vdW-DF2 run on MeNH2 adsorbed on Ru(0001), with a quarter layer of O in hcp hollows (2×2), coverage 0.99 per nm², intact finished: shortest adsorbate–surface N–Ru distance = 2.31 Å